Computed values

Ba4MgSb2Te2 (P-4m2) / DFT-HSE06 / ΔH_f -1.45 eV per atom
Ti2O3(SO4) (C2/m) / DFT-HSE06 / ΔH_f -2.38 eV per atom